| compound | symmetry | system | theory | closest separation of the Na atom pair [Å] |
|---|---|---|---|---|
| NaSc7C6 | P1 | close pair | DFT (PBEsol) | 2.586 |
| Na2Pb25Se27 | R3m | far pair | DFT (r2SCAN) | 7.520 |